transition-state theory on rev-vdW-DF2//r2SCAN+rVV10 predicts that the reaction TaCl5 → TaCl4* + Cl* at a full inhibitor layer of butanethiol (bound by BuSH → C4H9S* + ½ H2; 5.9 per nm²), less one molecule per cell, on pristine Mo(110) (in-plane cell area 1.54 nm², pressure of the gas 10 Pa) (remark: not checked against measurements; from a constrained structure, not a true saddle; its electronic state is in doubt; the adsorbed precursor is ionized, so this holds only at about one per cell; the top may be a constrained point on the way into the layer; with estimated vibrations) has a log10 of the rate constant from the adsorbed state in s⁻¹ at 400 °C of 6.0. r2SCAN+rVV10 predicts that Mo(NtBu)2(NMe2)2 adsorbed on 4H-SiC(0001), with one OH on each top Si atom (intact molecule, surface coverage 0.56 nm^-2) (remark: an idealized termination) has a sum of the net atomic Bader charges over the adsorbate of 0.09 e and an adsorption-induced vacuum level shift of -0.51 eV.